First-principles data

* FeTa4Te4 (Pbam, no. 55): r2SCAN+rVV10 largest local spin moment inside an integration sphere 1.43 Bohr magnetons, energy of the most stable non-altermagnetic spin configuration with respect to the most stable altermagnetic one -1.2 meV per magnetic atom
* Fr2TlPdF6 (Fm-3m, no. 225): r2SCAN largest local spin moment inside an integration sphere 0.61 Bohr magnetons
* FeTaTe4 (Pmn2_1, no. 31): r2SCAN+rVV10 largest local spin moment inside an integration sphere 1.92 Bohr magnetons, mean spin-splitting energy over the uppermost 1 eV of the occupied bands 0.014 eV, avg. spin splitting (CBM to CBM + 1 eV) 0.009 eV, energy of the most stable non-altermagnetic spin configuration with respect to the most stable altermagnetic one -0.3 meV per magnetic atom
* Y4P2Te (R-3m, no. 166): r2SCAN+rVV10 largest local spin moment inside an integration sphere 0.10 Bohr magnetons